First-principles data

the gas-phase protolysis Ti(CH3)Cl3 + HN(CH3)2 → Ti(N(CH3)2)Cl3 + CH4 was studied in ωB97X-D3(BJ), where its length of the newly formed Ti–N bond in the first product equals 1.81 Å, its Mayer bond index for the Ti-N bond formed in the first product equals 1.24, its q_Ti (Hirshfeld, product 1) equals 0.43 e, its H–C internuclear separation for the new bond in the second-listed product equals 1.10 Å and its Mayer bond order (MBO) of the newly formed H–C bond in the second product equals 1.00.